Simulation summary

Formula  Method  Remark  Result
Fm-3m LaSb (100)/P42/mnm SnO2 (110) stack  r2SCAN+rVV10  this method failed a lab check: work of separation  work of separation 1.36 J m-2
Cmcm CaAg (010)/F-43m BP (110) stack  r2SCAN+rVV10  this method failed a lab check: work of separation  work of separation 1.70 J m-2
Fm-3m BaF2 (111)/Fm-3m Li2O (111) stack  r2SCAN+rVV10  -  work of separation 0.339 J m-2; closest atomic contact across the interface 1.98 Å; interface dipole potential step ΔV 0.0548 eV
Fd-3m TiW (111) [bcc (111)]/P-6m2 InSe (0001) stack  r2SCAN+rVV10  this method failed a lab check: work of separation  work of separation 2.57 J m-2